First-principles data

Formula; Symmetry; Case; Method; Remark; Result
Ru(0001) with 1 ML of H in fcc sites; -; "Sn atom (in C6H18N3Sn; bonded to 3 N, and to Ru of the surface) of reacted Sn(NMe2)4 (split into C6H18N3Sn (on Ru) and C2H7N (with H from the slab, with no bond to the surface)), coverage = 0.99/nm2"; PBEsol ΔSCF on r2SCAN+rVV10 geometries; "its lab check passed, but had no case like this; its calibration, in a metal, may not carry over; other products may be lower"; core-level Sn 3d5/2 binding energy (from the Fermi level, calibrated to one measured line) 485.16 eV
NH₃ adsorbed on the Ir(111) surface precovered with 7.8 × 10^14 NH/cm²; -; cell cross-section 1.03 nm^2; optB88-vdW//rev-vdW-DF2; the same calculation in rev-vdW-DF2 missed its lab check on clean surfaces; "adsorption energy (negative if bound) -0.65 eV; change in adsorption energy from the clean surface (positive if weaker) 0.63 eV"
dissociative attachment process e + SnH₂ → H + SnH⁻ in the gas phase; -; -; r2SCAN-D4//ωB97X-D3(BJ); not checked against measurements; thermochemical threshold energy at 0 K 1.20 eV
wurtzite ZnO; P6₃mc, #186; P_O, charge 0, spin 1/2, about C1 symmetry, nucleus: O with 4 Zn at 1.97 to 1.98 Å, 3.22 Å from the atom with the most spin; DD-PBE0 on HSE06 geometries; -; "isotropic ¹⁷O hyperfine coupling a -24.6 MHz; axial ¹⁷O hyperfine coupling b (A∥ = a + 2b) -9.87 MHz; quadrupole coupling eQVzz/h of ¹⁷O -0.75 MHz; net spin on the atom (in its Voronoi cell) 0.062 electrons"